DFT results

1. Si (Fd-3m), As substituting for Si at the 30° Shockley partial, Burgers vector 1/6⟨112⟩, line along ⟨110⟩, glide plane (111), core structure: glide set, with its core atoms paired along the line, one defect per 15.4 Å of line: HSE06 on r2SCAN geometries (remark: not checked against measurements) most stable charge state (at the core, Fermi level at mid-gap) 1 e, most stable charge state (in the bulk, Fermi level at mid-gap) 1 e
2. interstitial Mg in amorphous GeO2, EF halfway between the valence and conduction band edges: r2SCAN+rVV10 on r2SCAN geometries (remark: not checked against measurements; a learned potential made the glass) most stable charge state 2 e